compound & space group & case & theory & calculated E$_{g}$ [eV] \\
\hline
C$_{7}$H$_{4}$BrNO & P2$_{1}$ & under an applied pressure of 4 GPa & r²SCAN0 & 4.15 \\